DFT results

At the r²SCAN level, VRuRh (P3m1, no. 156) shows a reflectance (450 nm) of 69 %, a reflectance (550 nm) of 69 %, a reflectance (633 nm) of 65 % and a reflectance (650 nm) of 65 %.
At the r²SCAN level, YCuPO (P4/nmm, no. 129) shows a reflectance (450 nm) of 19 %, a reflectance (550 nm) of 23 %, a reflectance (633 nm) of 20 % and a reflectance (650 nm) of 18 %.
According to r²SCAN, Ba₂MgPt₃Ge₄ (P4̄m2, no. 115) has a reflectance (450 nm) of 38 %, a reflectance (550 nm) of 49 %, a reflectance (633 nm) of 55 % and a reflectance (650 nm) of 55 %.
According to r²SCAN, UFeGa (P6̄2m, no. 189) has a reflectance (450 nm) of 54 %, a reflectance (550 nm) of 58 %, a reflectance (633 nm) of 59 % and a reflectance (650 nm) of 59 %.
At the r²SCAN level, Hf₄Ru₃Zn (Pmmm, no. 47) shows a reflectance (450 nm) of 48 %, a reflectance (550 nm) of 52 %, a reflectance (633 nm) of 58 % and a reflectance (650 nm) of 58 %.
According to r²SCAN, Zr5ZnSb3 (P63/mcm) has a reflectance (450 nm) of 43 %, a reflectance (550 nm) of 51 %, a reflectance (633 nm) of 54 % and a reflectance (650 nm) of 54 %.
According to r²SCAN, Ti₄CON₂ (P2/m, no. 10) has a reflectance (450 nm) of 32 %, a reflectance (550 nm) of 52 %, a reflectance (633 nm) of 67 % and a reflectance (650 nm) of 69 %.
At the r²SCAN level, TiVGe (I4/mmm) shows a reflectance (450 nm) of 53 %, a reflectance (550 nm) of 53 %, a reflectance (633 nm) of 56 % and a reflectance (650 nm) of 57 %.
At the r²SCAN level, Sr₄Pt (Pm3̄m, no. 221) shows a reflectance (450 nm) of 27 %, a reflectance (550 nm) of 67 %, a reflectance (633 nm) of 69 % and a reflectance (650 nm) of 69 %.
According to r²SCAN, NiRh₄Al₅ (P4/mmm, no. 123) has a reflectance (450 nm) of 42 %, a reflectance (550 nm) of 45 %, a reflectance (633 nm) of 49 % and a reflectance (650 nm) of 50 %.
At the r²SCAN level, In3Ga (P4/mmm) shows a reflectance (450 nm) of 90 %, a reflectance (550 nm) of 90 %, a reflectance (633 nm) of 89 % and a reflectance (650 nm) of 89 %.
At the r²SCAN level, La3IrPt2Zn3 (P-62m) shows a reflectance (450 nm) of 44 %, a reflectance (550 nm) of 44 %, a reflectance (633 nm) of 58 % and a reflectance (650 nm) of 61 %.
According to r²SCAN, Ca₂Pd₅Zn₂Bi (P4/mbm, no. 127) has a reflectance (450 nm) of 55 %, a reflectance (550 nm) of 55 %, a reflectance (633 nm) of 60 % and a reflectance (650 nm) of 60 %.
According to r²SCAN, NpFe (Fd-3m) has a reflectance (450 nm) of 62 %, a reflectance (550 nm) of 69 %, a reflectance (633 nm) of 67 % and a reflectance (650 nm) of 66 %.
According to r²SCAN, Sc₆BiP₂Se₃ (C2/m, no. 12) has a reflectance (450 nm) of 33 %, a reflectance (550 nm) of 32 %, a reflectance (633 nm) of 31 % and a reflectance (650 nm) of 31 %.
At the r²SCAN level, Y₂Pd₄GaSi₃ (P4̄m2, no. 115) shows a reflectance (450 nm) of 44 %, a reflectance (550 nm) of 55 %, a reflectance (633 nm) of 55 % and a reflectance (650 nm) of 56 %.